{"formula": "SrI2", "sg": "P63/mmc", "xc": "HSE06", "density [g/cm³]": 4.828, "mean distance to the nearest neighbour [Å]": 3.511, "lattice constant a [Å]": 5.744, "lattice constant c [Å]": 8.221, "mean distance from the I site to its first shell of neighbours [Å]": 3.823, "observed": "SrI2 (Pbca): density 4.42 g/cm³"}
{"formula": "Sr2Cs2PAs", "sg": "P4mm", "case": "(001)-plane biaxial strain: -1.5%", "xc": "HSE06", "lattice constant a [Å]": 5.349, "lattice constant c [Å]": 8.311, "density [g/cm³]": 3.819, "mean distance to the nearest neighbour [Å]": 3.251, "shortest distance from Cs to its first shell of neighbours [Å]": 3.591, "longest distance from Cs to its first shell of neighbours [Å]": 3.619}
{"formula": "Pt3Fe5", "sg": "I4/mmm", "xc": "PBEsol+SOC", "density of states within about 0.2 eV of the Fermi level [states/eV per atom]": 0.964, "largest spin moment on one atom [μB]": 2.791, "largest orbital moment on one atom, in size [μB]": 0.087}
{"formula": "V2NbTaC3", "sg": "R3m", "xc": "r²SCAN", "lattice constant a [Å]": 3.035, "lattice constant c [Å]": 29.18, "density [g/cm³]": 8.813, "mean distance to the nearest neighbour [Å]": 2.108}
{"formula": "AlCuCo", "sg": "I4mm", "case": "-0.75% [100] uniaxial strain", "xc": "OFR2", "density of states within about 0.2 eV of the Fermi level [states/eV per atom]": 0.470, "mean Fermi velocity [10⁵ m/s]": 4.012}
{"formula": "C4H6N4O3S2", "sg": "P-1", "case": "(100)-plane biaxial strain: -0.5%", "xc": "r2SCAN+D4", "remark": "doubtful", "mean electron effective mass [electron masses]": 3.16}
{"formula": "Tl3AgNa2S6", "sg": "C2/m", "case": "(001)-plane biaxial strain: +0.75%", "xc": "SCAN+rVV10", "volume [Å³ per atom]": 21.4}
{"formula": "CoCu6Al7", "sg": "P2/m", "xc": "r²SCAN", "bulk modulus [GPa]": 144}